First-principles data

| Crystal | Symmetry | System | Functional | Remark | Surface energy [J/m2] | observed |
|---|---|---|---|---|---|---|
| (110)-oriented rock-salt TaC surface | Fm-3m | 9.5 Å film | MACE-MPA-0 (machine-learned potential) | - | 2.7 | TaC (phase not stated): mean surface energy 1.29 J/m² (1373 K) |
| La2GaAlO6 | I4/m | (100) surface, 8.1 Å film | DFT-PBEsol | - | 1.2 | - |
| (11-20)-oriented BaPtSb surface | P-6m2 | 6.9 Å film | DFT (r2SCAN) | doubtful: it includes the strain energy of another functional's geometry | 0.8 | - |
| (001)-oriented CoFe surface | Imma | 8.1 Å film | MEAM (force field) | - | 2.5 | - |
| (0001)-oriented MgGeO3 ilmenite surface | - | 13.9 Å film | rigid-ion Morse (force field) | - | 1.2 | - |
| (110)-oriented Cs2NaScI6 surface | Fm-3m | 16.8 Å film | DFT-PBEsol | - | 0.1 | - |
| (11-20)-oriented PdNiSi4 surface | R-3m | 5.9 Å film | rev-vdW-DF2 | doubtful: it includes the strain energy of another functional's geometry | 1.2 | - |
| (10-10)-oriented GaAl5N6 surface | P31m | 14.1 Å film | DFT-PBE | - | 2.2 | - |
| (100)-oriented W4BO surface | I-4m2 | 8.7 Å film | DFT-PBE | - | 2.0 | - |
| (001)-oriented B1 HfC surface | - | 20.9 Å film | PET-OMat-S (machine-learned potential) | - | 1.7 | HfC (phase not stated): mean surface energy 1.825 J/m² (1773 K, multiphase equilibrium) |
| KMgSb | P63mc | (10-10) surface, 8.3 Å film | DFT-PBEsol | - | 0.4 | - |
| (100)-oriented monoclinic CoGe surface | - | 17.1 Å film | DFT-PBE | doubtful: it includes the strain energy of another functional's geometry | 1.6 | - |
| (110)-oriented TiN surface | - | 9.0 Å film | MACE-MPA-0 (machine-learned potential) | - | 2.6 | - |
| (010)-oriented TaVO5 surface | P21/m | 5.6 Å film | DFT-PBEsol | - | 0.6 | - |
| (11-20)-oriented ScCdInO4 surface | R3m | 5.1 Å film | DFT (LDA) | - | 1.3 | - |
| (11-20)-oriented Ta2CS surface | R-3m | 8.1 Å film | SevenNet-0 (machine-learned potential) | - | 1.5 | - |
| orthorhombic NiGe | Pnma | (010) surface, 5.2 Å film | PET-OMat-S (machine-learned potential) | - | 1.3 | - |
| HfTiN | Cmmm | (010) surface, 14.9 Å film | DFT-PBEsol | - | 2.9 | - |
| BaSe2 | C2/c | (010) surface, 9.6 Å film | SevenNet-0 (machine-learned potential) | doubtful | 0.5 | - |
| (110)-oriented zinc-blende InBi surface | - | 4.8 Å film | DFT-PBE | - | 0.2 | - |
| (010)-oriented Li2TaSbN4 surface | C2/m | 7.7 Å film | PET-OMAD-S (machine-learned potential) | - | 2.0 | - |
| BeAlB | F-43m | (110) surface, 7.0 Å film | PET-OMat-S (machine-learned potential) | - | 1.9 | - |
| (001)-oriented Ru2Al3 surface | I4/mmm | 21.5 Å film | LDA (VWN) | doubtful: it includes the strain energy of another functional's geometry | 1.5 | - |
| (010)-oriented ordered Mg0.5Zn0.5O surface | C2/m | 6.0 Å film | SevenNet-0 (machine-learned potential) | - | 1.7 | - |